Simulation summary

Compound	System	Theory	Remark	Surface excess energy per unit area relative to the parent crystal, averaged over both sides [J m⁻²]	Energy measured from that of the bulk P21/c monoclinic structure [meV per cation]
unsupported 2-cation-layer (100) slab cleaved from ferroelectric o-Hf$_{0.5}$Zr$_{0.5}$O$_2$ (Pca21)	in-plane cell relaxed, areas from the as-cut cell, no adsorbates, polar axis along [001], Hf and Zr on alternating planes, faces identified by the as-cut polarization	one-shot HSE06 on r²SCAN+rVV10 orbitals and geometries	not checked against measurements; the film left that phase as it relaxed, and what it became depends on the search	0.663	593.5
unsupported 6-cation-layer (001) slab cleaved from ferroelectric o-HfO$_2$ (Pca21)	c as the polar axis, unpassivated, surface polarity assigned as cleaved	one-shot HSE06 on r²SCAN+rVV10 orbitals and geometries	not checked against measurements; the film left that phase as it relaxed, and what it became depends on the search	1.383	448.7